{"formula": "SnS-type Janus monolayer SiGeTe2 having Si–Te atoms on the top face and Ge–Te atoms on the bottom face", "case": "energy-minimized from a polar starting model", "xc": "r2SCAN+rVV10", "remark": "not checked against measurements; the polarization's branch is taken from another method; another form is lower than the polar one", "in-plane 2D polarization [pC/m]": 427, "effective charge per metal atom averaged over the polar displacement [e]": 6.8}